| compound | space group | method | remark | result |
|---|---|---|---|---|
| Y4Mg3Si2 | P2/m | r2SCAN | the magnetic order is undecided | maximum atomic magnetic moment μ_max 0.07 Bohr magnetons; magnetization 0.01 T; modulus of the electron spin polarization P(E_F) 1 %; E(lowest non-FM order) − E(FM) 1 meV per magnetic atom |
| monoclinic HgCu8Ba7Si16O48 | #5 | HSE06 | the magnetic order is undecided | maximum atomic magnetic moment μ_max 0.74 Bohr magnetons; magnetization 0.00 T; E(lowest non-FM order) − E(FM) -1.7 meV per magnetic atom |